Calculations on Ni₂AlSi(101̄1) surface (space group P6₃/mmc) (NSP calculation) with DFT-r2SCAN yield a surface energy of 2.05 J/m2.